First-principles data

Hg2Zn3S2Te3 (Imm2), +2% uniaxial strain along [100], other dimensions held
functional: HSE12+SOC
computed smallest direct gap: 0.821 eV
energy relative to the unstrained cell: 2.983 meV/atom
uniaxial stress, positive in tension: 1.726 GPa